compound  symmetry  system  functional  remark  result
Ca2MnBr6  -  sheet  LDA  -  maximum spin magnetic moment on a single atom 4.797 μ_B
NiAg2Al5  R3m  -  HSE  doubtful: it includes the strain energy of another functional's geometry  ΔEf -0.03 eV per atom
YInV₂O₈  I4̄m2  (100)-oriented surface, 3.5 Å thin film  HSE  -  VBM depth below vacuum 8.27 eV
VHfTaC₃  I4mm  (110)-oriented surface, 8.8 Å thin film  r²SCAN  -  γ_surf 1.36 J/m^2
Bi₃PS₃  P2₁/m  (010)-oriented surface, 4.1 Å thin film  N12-SX  -  calculated minimum vertical band gap 1.735 eV
CsRbOsO₄  I4̄  (100)-oriented surface, 6.6 Å thin film  HSE  -  mean distance to the closest neighbouring atom 2.063 Å; geometric slab thickness excluding atomic radii 4.827 Å; minimum distance between any two atoms 1.757 Å
kesterite Cu₂ZnSnS₄  -  Pd_{Sn}, substitution level 1/4  HSE  -  calculated largest energy gap near the Fermi level 0.672 eV; calculated occupied-unoccupied gap 0.000 eV
Zr₂CuAs₄  P4̄m2  v_{As}× (site 2 of 3), vs. pure elements, 28 atoms/cell  r²SCAN+rVV10+SOC  doubtful: it includes the strain energy of another functional's geometry  defect formation energy 0.45 eV
Tl2CdGeS4  I-42m  (001) surface, 9.7 Å film  LDA  doubtful: it includes the strain energy of another functional's geometry  γ_surf 1.00 J/m^2
WMoS3Te  Pm  -  TASK  -  calculated band gap 1.01 eV
Ca₂Bi₃  C2/m  (100)-oriented surface, 12.0 Å thin film  LDA  -  work function Φ 4.48 eV
ordered AlP₀.₄As₀.₂Sb₀.₄  R3m  (112̄0)-oriented surface, 4.1 Å thin film  HSE  -  calculated minimum vertical band gap 2.484 eV